DFT results

Zn$_{4}$AuCa in Cmcm by r2SCAN => width of the hyperbolic frequency range 0.00 eV, average interband dielectric loss factor ε″ over the 800–2500 nm band 55
NiMgCaGe$_{2}$ in I-4m2 by r2SCAN => shear modulus G 46.8 GPa, E-modulus 117 GPa, Poisson ratio 0.25, mass density 4.82 g/cc, bulk modulus −V(∂P/∂V) 75.7 GPa, A^U 0.08
NpLi$_{2}$K$_{2}$Te$_{4}$ in C2/m by r²SCAN+rVV10 shifted to the HSE06 gap => calculated E$_{onset}$ − E$_{g}$ 0.17 eV, threshold energy for direct absorption of 10 per micrometer 1.85 eV, absorption coefficient at 589 nm from direct transitions 17 per μm, photovoltaic efficiency limit of a 0.5 μm film from direct optical transitions 26.9 %
RuMn$_{3}$ in Cmcm by r2SCAN => real part of the relative permittivity at 633 nm 4.0, ε$_{2}$ at 633 nm 24